First-principles data

VCuF3 in F-43m
functional: r2SCAN+U
theoretical Eg: 0.0 eV

Ti2Ru2Si in C2/m
functional: DFT (r2SCAN)
mass density: 7.60 g/cc
energy relative to competing phases: 129 meV/atom
cohesive energy of the solid: 6.09 eV per atom
D(EF): 0.33 per eV per atom

MoMn2N3 in Cm
functional: DFT (r2SCAN)
formation energy from the elements: -0.5 eV per atom

TiLaAs2 in Pbcm, ISPIN = 1
functional: r2SCAN+rVV10
mean atomic volume: 24 Å^3/atom

RuW2C in P-3m1
functional: DFT (r2SCAN)
mean atomic volume: 13 Å^3/atom

VBaC in P2/c
functional: DFT (r2SCAN)
remark: the magnetic order is undecided
maximum on-site magnetic moment: 0.06 μB
volume magnetization μ0M: 0.00 T
absolute value of the spin polarization at EF: 1 %

Ni3IrO5 in C2/m
functional: r2SCAN+U
mean atomic volume: 10 Å^3/atom

Co4Fe8V3O30P3 in C2
functional: r2SCAN+U
energy relative to competing phases: 33 meV/atom